Computed values

Within DFT (r2SCAN), Y2Ni2Sn (Immm) is found to have a phonon energy at 50% accumulation of the 77 K electrical resistivity of 12 meV.

PrPdCd (P-62m) was studied in DFT (r2SCAN), where its phonon energy at 50% accumulation of the 77 K electrical resistivity equals 9.6 meV.

Within PBEsol + spin-orbit coupling, Mg2PtSi (P63/mmc) is found to have a phonon energy at 50% accumulation of the 77 K electrical resistivity of 12 meV.

Within DFT (r2SCAN), ErGa6 (P4/nbm) is found to have a phonon energy at 50% accumulation of the 77 K electrical resistivity of 7.3 meV.

Within DFT (r2SCAN), Pd2Si (I4/mmm) is found to have a phonon energy at 50% accumulation of the 77 K electrical resistivity of 12 meV.

ThPtGa (P-62m) was studied in DFT (r2SCAN), where its phonon energy at 50% accumulation of the 77 K electrical resistivity equals 9.7 meV.

Mg2Ni3Ga (R-3m) was studied in DFT (r2SCAN), where its phonon energy at 50% accumulation of the 77 K electrical resistivity equals 18 meV.

RuPdP (F-43m) was studied in DFT (r2SCAN), where its phonon energy at 50% accumulation of the 77 K electrical resistivity equals 16 meV.